When a nitrogen interstitial defect in B4 ZnO (charge +2, spin 1/2, about Cs symmetry, nucleus: Zn with 3 O at 1.92 to 1.93 Å, 2.92 Å from the atom with the most spin, mean of 2 alike) is calculated with r²SCAN on HSE06 geometries (remark: this charge is never the stable one), the quadrupole coupling eQVzz/h of ⁶⁷Zn is 41.6 MHz and the net spin on the atom (in its Voronoi cell) is 0.006 electrons.